First-principles data

According to r2SCAN ΔSCF on r2SCAN+rVV10 geometries, a surface N atom (bonded to 4 Ga; 2.6 Å below the surface's top heavy atom; one of 12 alike) of (0001) face of GaN with three quarters of its outermost gallium atoms bound to NH$_{2}$ and the remainder to NH$_{3}$ (remark: its lab check passed, but had no case like this; the slab has an unscreened polarization field) has a core-level N 1s binding energy (from the vacuum level, calibrated to one measured line) of 400.93 eV and a final-state (screening) part of the N 1s shift (relative to the substrate's own line) of 0.11 eV.